First-principles data

A (100)-oriented surface of SnGeO4 (Pmmm) (7.6 Å film) was studied in TPSS, where its CBM depth below vacuum equals 5.81 eV.

A (010)-oriented surface of Sc3GaN4 (C2/m) (7.8 Å film) was studied in mBEEF, where its CBM depth below vacuum equals 2.78 eV.

The (110) surface of Pb2SeTe (P4/nmm) (9.4 Å film) was studied in GGA-PBEsol, where its CBM depth below vacuum equals 3.83 eV.

Within HISS, a (001) slab of BaMgS2 (about 9 Å thick (on the ordered crystal's own axes), with Sr for the outermost Ba) is found to have a CBM depth below vacuum of 1.71 eV.

Within GGA-PBEsol, a (11-20)-oriented surface of NaLuSe2 (R-3m) (10.0 Å film) is found to have a CBM depth below vacuum of 3.10 eV.

A (010)-oriented surface of Ca2AlGeAs (P21/m) (4.2 Å film) was studied in HSEsol, where its CBM depth below vacuum equals 2.79 eV.

A (100)-oriented surface of ScBiO3 (P21/c) (13.0 Å film) was studied in HSE, where its CBM depth below vacuum equals 2.35 eV.

Within HSE12s, a neutral vacant Se site in a sheet of Ge2SSe (32-atom cell) is found to have a CBM depth below vacuum of 3.62 eV.

Within r2SCAN+D3(BJ), a 2D sheet of Bi2Se2Te (R3m) (2 layers) (remark: doubtful) is found to have a CBM depth below vacuum of 4.42 eV.

Within DFT-LDA, a (110) slab of Ga2NP (about 9 Å thick (on the ordered crystal's own axes), with As for the outermost P) is found to have a CBM depth below vacuum of 4.16 eV.

Within DFT-LDA, the (100) surface of In3GaP4 (I-42m) (5.8 Å film) is found to have a CBM depth below vacuum of 4.31 eV.

A (010)-oriented surface of ScIn3S6 (P21/m) (5.7 Å film) was studied in GGA-PBEsol, where its CBM depth below vacuum equals 5.15 eV.

Within GGA-PBEsol, a (001)-oriented surface of α-CsReO4 (I41/amd) (14.7 Å film) is found to have a CBM depth below vacuum of 3.16 eV.

A (100)-oriented surface of PbClI (P4/nmm) (9.5 Å film) was studied in HISS+SOC, where its CBM depth below vacuum equals 4.30 eV.

Within HSE, a (11-20)-oriented surface of CaZrO3 (R3c) (11.3 Å film) is found to have a CBM depth below vacuum of 1.65 eV.

A (100)-oriented surface of Ga5P2As2Sb (C2) (13.4 Å film) was studied in HISS, where its CBM depth below vacuum equals 3.58 eV.